Simulation summary

galena (PbS) [Fm-3m], Au on Pb's site
functional: HSE06 hybrid DFT
remark: this method missed its lab check
highest stable charge: 0.00 e
lowest stable charge: -1 e

pyridine adsorbed on the clean Ni(100) surface, intact molecule, surface coverage 1.04 nm^-2
functional: r²SCAN+rVV10
remark: this method missed its lab check
adsorption energy (negative if bound): -2.68 eV

amorphous In-Ga-Zn oxide (In:Ga:Zn = 3:2:1), O atom (of a hydroxyl; neighbours In at 2.23 Å (which has 6 O), In at 2.27 Å (6 O), In at 2.27 Å (6 O); H at 0.972 Å; 0.97 Å from the defect) at interstitial H (charge -1; as a hydroxyl; nearest metals In at 2.6 Å, In at 2.6 Å, Ga at 2.7 Å, In at 2.7 Å and Ga at 3.0 Å)
functional: r2SCAN meta-GGA
remark: not checked against measurements; a learned potential made the glass; it may ionize in a larger cell; metals trap two of the electrons, and in HSE06 such forms are almost never as stable as charge +1; without the cell's charged background, about 0.2 eV higher per unit of positive charge; with the core hole its sign may differ
initial-state O 1s binding-energy shift (relative to its element's mean in the defect-free film): 0.71 eV
initial-state O 1s binding-energy shift (relative to the same atom without the defect): 0.58 eV

wurtzite ZnO with 25% Cd on the cation sublattice, film orientation (0001), biaxial strain 0%, one Zn36Cd12O48 SQS, switching path: uniform, via layered hexagonal
functional: r²SCAN+rVV10
remark: not checked against measurements
switching barrier: 217.3 meV per formula unit
energy of the reversed state relative to the start, with the dopants left in place: 0.9 meV per formula unit
spontaneous polarization (half the charge switched along c): 79.1 μC/cm²